compound & space group & case & method & remark & result \\
\hline
Ti3SiC2 & P63/mmc & Li migration by the vacancy mechanism, on Si's site, paired with a vacancy of Si & optB86b-vdW on r2SCAN geometries & not checked against measurements; activation energies built on it missed their lab check & Em in the (001) plane 0.85 eV; E_saddle,max (solute hops) − E_min (solute–vacancy pair) 0.82 eV \\
F interstitial diffusion within the plane of the Σ5 (310)[001] symmetric tilt GB in CsCl-type NiAl & - & - & r²SCAN & not checked against measurements & energy barrier to migration along [001] 0.77 eV \\
diffusion of the pair of substitutional Mg and a vacancy on Ru sites in bulk CsCl-type RuAl & - & - & RPBE & not checked against measurements & activation energy for migration 2.19 eV \\
ZrN & Fm3̄m, No. 225 & vacancy-mediated Ir diffusion, on the N sublattice, in a pair with one N vacancy & RPBE on r2SCAN geometries & not checked against measurements; activation energies built on it missed their lab check & barrier to long-range 3D migration 3.09 eV; E_saddle,max (solute hops) − E_min (solute–vacancy pair) 2.44 eV \\
RuTi & Pm3̄m, No. 221 & vacancy-mediated Sc diffusion, starting from an Sc_Ru–V_Ru pair, whose minimum-energy arrangement puts Sc on the Ti sublattice & r²SCAN & not checked against measurements; a structure wasn't relaxed in its final electronic state; an upper bound; activation energies built on it missed their lab check & barrier to long-range 3D migration 4.44 eV; E_saddle,max (solute hops) − E_min (solute–vacancy pair) 2.78 eV \\
ScAl & Pm-3m & W migration by the vacancy mechanism, on Al's site, paired with a vacancy of Al & PBEsol on r2SCAN geometries & not checked against measurements; the whole cell distorts, so it may depend on the cell's size; an upper bound; activation energies built on it missed their lab check & barrier to long-range 3D migration 2.83 eV; E_saddle,max (solute hops) − E_min (solute–vacancy pair) 2.71 eV \\
Ni2Si & Pnma & Re migration by the interstitial mechanism, axes b < a < c & RPBE on r2SCAN geometries & not checked against measurements; the whole cell distorts, so it may depend on the cell's size & activation energy for migration in the [010] direction 1.83 eV; barrier to long-range 3D migration 1.89 eV; formation energy of the highest transition state for Re migration, referenced to bulk Re 5.44 eV \\
NiSi & Pnma, No. 62 & vacancy-mediated Os diffusion, substitutional on the Ni site, paired with a Ni vacancy, b < a < c setting & r²SCAN & not checked against measurements; activation energies built on it missed their lab check & activation energy for migration in the [100] direction 3.19 eV; upper bound on the migration barrier for three-dimensional diffusion 3.35 eV; E_saddle,max (solute hops) − E_min (solute–vacancy pair) 3.19 eV \\
Ta₂C & P3̄m1, No. 164 & Ptᵢ migration & PBEsol on r2SCAN geometries & not checked against measurements; a lower path may be missing & Em in the (001) plane 3.64 eV; upper bound on the migration barrier for three-dimensional diffusion 4.03 eV; formation energy of the highest transition state for Pt migration, referenced to bulk Pt 8.62 eV \\
hexagonal La₂O₃ & P3̄m1, No. 164 & Sᵢ migration, path: the lowest for long-range travel within one plane, charge +2 & r²SCAN & not checked against measurements & migration energy barrier 1.35 eV \\
diffusion of the pair of substitutional Ta and a vacancy on Al sites in bulk θ-CuAl2 & - & - & PBEsol & not checked against measurements & activation energy for migration 1.47 eV \\
V₂AlC & P6₃/mmc, No. 194 & Liᵢ migration & optB86b-vdW on r2SCAN geometries & not checked against measurements; a structure wasn't relaxed in its final electronic state & Em in the (001) plane 0.67 eV; upper bound on the migration barrier for three-dimensional diffusion 4.02 eV; formation energy of the highest transition state for Li migration, referenced to bulk Li 3.25 eV \\
TaN & P6̄m2, No. 187 & vacancy-mediated Zn diffusion, on the N sublattice, in a pair with one N vacancy & PBEsol on r2SCAN geometries & not checked against measurements; activation energies built on it missed their lab check & Em in the (001) plane 3.30 eV; upper bound on the migration barrier for three-dimensional diffusion 5.73 eV; E_saddle,max (solute hops) − E_min (solute–vacancy pair) 1.12 eV \\
ZrSi₂ & Cmcm, No. 63 & vacancy-mediated W diffusion, replacing Zr, paired with a vacancy on the Zr sublattice, axis lengths c < a < b & RPBE on r2SCAN geometries & not checked against measurements; an upper bound; activation energies built on it missed their lab check & activation energy for migration in the [100] direction 4.53 eV; upper bound on Em for in-plane migration in (010) 4.72 eV; E_saddle,max (solute hops) − E_min (solute–vacancy pair) 4.13 eV \\
diffusion of the interstitial C along the Σ3 (111)[1-10] symmetric tilt grain boundary in fluorite NiSi2 & - & - & r²SCAN & not checked against measurements; some host atoms leave their sites in the lowest form & energy barrier to migration along [11̄0] 0.78 eV; energy barrier to migration along [112̄] 0.78 eV; minimum migration barrier over directions, relative to the bulk value 0.22 eV; migration barrier in the easiest direction minus the bulk's, plus the segregation energy -1.13 eV \\
V₂N & P3̄1m, No. 162 & Mgᵢ migration & RPBE on r2SCAN geometries & not checked against measurements & barrier to long-range 3D migration 0.97 eV; formation energy of the highest transition state for Mg migration, referenced to bulk Mg 7.55 eV; relative energy of the true interstitial configuration, referenced to the most stable configuration with the atom on a host site 0.35 eV; activation energy for migration as a true interstitial, with no stop on a host atom's site 0.62 eV \\
TaC & Fm3̄m, No. 225 & vacancy-mediated Pd diffusion, on the C sublattice, in a pair with one C vacancy & r²SCAN & not checked against measurements; activation energies built on it missed their lab check & barrier to long-range 3D migration 3.32 eV; E_saddle,max (solute hops) − E_min (solute–vacancy pair) 2.71 eV \\
IrAl & Pm3̄m, No. 221 & vacancy-mediated Ti diffusion, on the Al sublattice, in a pair with one Al vacancy & optB86b-vdW on r2SCAN geometries & not checked against measurements; activation energies built on it missed their lab check & barrier to long-range 3D migration 3.32 eV; E_saddle,max (solute hops) − E_min (solute–vacancy pair) 3.32 eV \\
zircon-type HfSiO₄ & - & Feᵢ migration, path: the lowest for long-range travel along one line, charge +3 & HSE06 & not checked against measurements & migration energy barrier 0.38 eV; activation volume for migration (positive when the barrier increases with pressure) 1.0 Å³ \\
Hf & P63/mmc & Ge migration by the vacancy mechanism, on Hf's site, paired with a vacancy of Hf & PBEsol on r2SCAN geometries & not checked against measurements & Em in the (001) plane 0.89 eV; upper bound on the migration barrier for three-dimensional diffusion 1.05 eV; E_saddle,max (solute hops) − E_min (solute–vacancy pair) 0.89 eV; Eb(solute–vacancy), with Eb > 0 for attraction 0.12 eV \\
Nb & Im3̄m, No. 229 & Pdᵢ migration & PBEsol on r2SCAN geometries & not checked against measurements; activation energies built on it missed their lab check & barrier to long-range 3D migration 0.22 eV \\
diffusion of the interstitial F along the Σ11 (113)[1-10] symmetric tilt grain boundary in fluorite CoSi2 & - & - & RPBE & not checked against measurements; some host atoms leave their sites in the lowest form; not relaxed in its magnetic state & energy barrier to migration along [11̄0] 2.01 eV; minimum migration barrier over directions, relative to the bulk value 0.64 eV; migration barrier in the easiest direction minus the bulk's, plus the segregation energy -0.91 eV \\
PtAl₂ & Fm3̄m, No. 225 & vacancy-mediated Be diffusion, on the Al sublattice, in a pair with one Al vacancy & PBEsol on r2SCAN geometries & not checked against measurements; activation energies built on it missed their lab check & barrier to long-range 3D migration 0.87 eV; E_saddle,max (solute hops) − E_min (solute–vacancy pair) 0.87 eV \\
RhAl & Pm3̄m, No. 221 & vacancy-mediated Sb diffusion, on the Al sublattice, in a pair with one Al vacancy & RPBE on r2SCAN geometries & not checked against measurements; an upper bound; activation energies built on it missed their lab check & barrier to long-range 3D migration 2.05 eV; E_saddle,max (solute hops) − E_min (solute–vacancy pair) 1.97 eV \\
Ta₅N₆ & P6₃/mcm, No. 193 & interstitial vanadium diffusion & RPBE on r2SCAN geometries & not checked against measurements; a lower path may be missing; may be a little too low, as the path may rely on the cell's periodic images & Em in the (001) plane 3.54 eV; upper bound on the migration barrier for three-dimensional diffusion 6.22 eV; formation energy of the highest transition state for V migration, referenced to bulk V 4.90 eV \\
RuSi & Pm3̄m, No. 221 & vacancy-mediated W diffusion, on the Si sublattice, in a pair with one Si vacancy & PBEsol on r2SCAN geometries & not checked against measurements; an upper bound; activation energies built on it missed their lab check & barrier to long-range 3D migration 3.90 eV; E_saddle,max (solute hops) − E_min (solute–vacancy pair) 2.76 eV \\
Ni2Al3 & P-3m1 & Au migration by the vacancy mechanism, on Al's site, paired with a vacancy of Al & PBEsol on r2SCAN geometries & not checked against measurements; activation energies built on it missed their lab check & Em in the (001) plane 1.18 eV; upper bound on the migration barrier for three-dimensional diffusion 1.85 eV; E_saddle,max (solute hops) − E_min (solute–vacancy pair) 1.18 eV \\
RhSi & Pnma, No. 62 & Cuᵢ migration, lattice parameters b < a < c & r²SCAN & not checked against measurements & activation energy for migration in the [010] direction 1.04 eV; Em in the (100) plane 1.55 eV; barrier to long-range 3D migration 1.83 eV; formation energy of the highest transition state for Cu migration, referenced to bulk Cu 2.97 eV \\
WN & Pm-3m & Na migration by the interstitial mechanism & r²SCAN & not checked against measurements & barrier to long-range 3D migration 6.84 eV; formation energy of the highest transition state for Na migration, referenced to bulk Na 7.58 eV \\
Ti₂CN & I4₁/amd, No. 141 & vacancy-mediated La diffusion, atomically ordered alloy, impurity substituting for titanium and paired with a vacant titanium site & RPBE on r2SCAN geometries & not checked against measurements; activation energies built on it missed their lab check & Em in the (001) plane 4.02 eV; upper bound on the migration barrier for three-dimensional diffusion 4.18 eV; E_saddle,max (solute hops) − E_min (solute–vacancy pair) 2.37 eV \\
Ta₂AlC & P6₃/mmc, No. 194 & vacancy-mediated Pt diffusion, on the Al sublattice, in a pair with one Al vacancy & optB86b-vdW on r2SCAN geometries & not checked against measurements; activation energies built on it missed their lab check & Em in the (001) plane 0.60 eV; E_saddle,max (solute hops) − E_min (solute–vacancy pair) 0.57 eV \\
diffusion of the interstitial O in bulk B20 CoSi & - & - & PBEsol & the same calculation in r2SCAN missed its lab check; not relaxed in its magnetic state & activation energy for migration 0.97 eV \\